First-principles data

t-phase HfO2 (P42/nmc) with 6.25% Ag (cation-site basis) and 4.69% compensating O vacancies (O-site basis), zero external stress, random alloy modelled by one Hf30Ag2O61 SQS | r2SCAN+rVV10 (remark: the tetragonal cell is distorted, and is tetragonal only on average) | Z*(Ag), mean 1.39 e | Z*(Hf), mean 5.18 e | Z*(O), mean -2.59 e